Calculated properties

CuSiO3 [Pmma], -3% uniaxial strain along [010]; HSE06+D3(BJ) (remark: not the ground state; without LO-TO splitting); top optical phonon: 1123 cm-1
copper hafnium nitride (CuHfN2) [P3m1, trigonal]; GGA-PBEsol; volume: 11.5 Å³/atom
zirconium cobalt boride (ZrCo3B) [Pm-3m, cubic]; HSE12s; volume: 10.9 Å³/atom
Lu-Co-Ni compound Lu3CoNi2 [P4/mmm, tetragonal]; r²SCAN; lattice constant a: 3.300 Å; lattice constant c: 9.705 Å; density: 11.02 g/cm³; mean distance to the nearest neighbour: 2.829 Å; mean distance from Co to its 8 nearest neighbours: 2.838 Å
Li2TlAsI6 [R-3]; DFT-LDA; energy of formation: -0.98 eV/atom
Ca2Zn2SiAs [P-6m2, hexagonal]; SG4; density of states within about 0.2 eV of the Fermi level: 0.538 states/eV per atom
La6Pb3O2 [I4/mmm], on the lattice of La6Sn3O2; GGA-PBEsol; density of states within about 0.4 eV of the Fermi level: 0.576 states/eV per atom
ε-Bi2O3 [Pccn]; r2SCAN+D3(BJ); mean electronic relative permittivity: 5.129; long-wavelength refractive index (mean over directions): 2.265; vs experiment: Bi2O3 (α (bismite), P21/c): refractive index = 2.42 (at 589 nm)